First-principles data

PET-OMat-S+D3(BJ) (machine-learned potential) predicts that Cs3Ag3AsP in R3m has a V/N of 31.9 Å3/atom.
PET-OMat-S (machine-learned potential) predicts that Ba3SiO in Pnma has a V/N of 31.8 Å3/atom.